Calculated properties

- Cd3PbS4 in Pm-3m, No. 221: DFT (PBEsol) formation energy per atom -0.49 eV/atom
- Hf2Br5Cl in Amm2: vdW-DF3-opt2 formation energy per atom -1.65 eV/atom
- Mg4PdCu2 in R-3m: MS2 (remark: doubtful: it includes the strain energy of another functional's geometry) formation energy per atom -0.20 eV/atom
- YVSe4 in I41/a: revTPSS (remark: doubtful: it includes the strain energy of another functional's geometry) formation energy per atom -0.96 eV/atom
- Mg2Cd2TeSe3 in Cm, No. 8: r2SCAN meta-GGA formation energy per atom -1.03 eV/atom
- MoSi2-type Zr2Pd in I4/mmm, No. 139: MACE-MPA-0 (machine-learned potential) formation energy per atom -0.50 eV/atom
- Ti3VAl2N2 in P-3m1, P-3m1 order with 17% unlike pairs: r2SCAN meta-GGA formation energy per atom -1.20 eV/atom
- Ba2Pd4As3Sb in P-4m2, No. 115: r2SCAN meta-GGA formation energy per atom -0.82 eV/atom